Calculated properties

## amorphous Si81B14Ca5 oxynitride with 25% N
r2SCAN with HSE06's shift results
remark: a learned potential made the glass
calculated Tauc gap: 5.63 eV
refractive index at 633 nm: 1.608

## amorphous hafnium zirconium lanthanum oxide (Zr/(Hf+Zr+La) = 0.31, La/(Hf+Zr+La) = 0.07)
DFT (r2SCAN) results
remark: a learned potential made the glass
static dielectric constant: 21.9

## a-ZrLaON (23.4 at.% Zr, 16.9 at.% La, 34.6 at.% O and 25.1 at.% N)
r2SCAN+rVV10 results
remark: a learned potential made the glass
density: 5.865 g/cm³
Young's modulus: 99.5 GPa
mean coordination of the cations: 5.91
mean bond length: 2.310 Å
formation energy: -2.79 eV/atom

## a-Te-S-Sb (27 at.% S and 13 at.% Sb, balance Te)
r2SCAN+rVV10 results
remark: a learned potential made the glass
density: 5.147 g/cm³
Young's modulus: 19.6 GPa
mean coordination: 2.32
mean bond length: 2.680 Å
formation energy: 0.0285 eV/atom

## Co-P-Fe amorphous alloy (15 at.% P and 11 at.% Fe, balance Co)
DFT (r2SCAN) results
remark: a learned potential made the glass
density: 8.180 g/cm³
mean coordination: 12.3
mean bond length: 2.500 Å
formation energy: -0.0586 eV/atom

## amorphous indium tin germanium oxide (Sn/(In+Sn+Ge) = 0.4, Ge/(In+Sn+Ge) = 0.18)
DFT (r2SCAN) results
remark: a learned potential made the glass
static dielectric constant: 15.9

## a-Si0.247C0.753:H (19 at.% H, 2.383 g/cm3)
r2SCAN+rVV10 results
remark: a learned potential made the glass
Young's modulus: 211 GPa
mean coordination: 3.57
mean bond length: 1.727 Å
formation energy: 0.347 eV/atom
pressure: 2.5 GPa

## amorphous zinc silicon indium oxide (Si/(Zn+Si+In) = 0.29, In/(Zn+Si+In) = 0.27)
r2SCAN with HSE06's shift results
remark: a learned potential made the glass
refractive index at 633 nm: 1.862

## a-Hf-Si-O (cation ratio Hf:Si = 81:19)
r2SCAN with HSE06's shift results
remark: a learned potential made the glass
calculated Tauc gap: 5.66 eV
refractive index at 633 nm: 2.006

## amorphous Si83Al17 oxynitride with 83% N
r2SCAN with HSE06's shift results
remark: a learned potential made the glass
calculated Tauc gap: 4.62 eV
refractive index at 633 nm: 1.966

## a-Te-As-Sb-Ge (27 at.% As, 12 at.% Sb and 6 at.% Ge, balance Te)
r2SCAN+D3 results
remark: a learned potential made the glass
formation energy: 0.0680 eV/atom

## amorphous Zr61Y29Al10
DFT (r2SCAN) results
remark: a learned potential made the glass
density: 5.552 g/cm³
mean coordination: 12.1
mean bond length: 3.280 Å
formation energy: 0.0518 eV/atom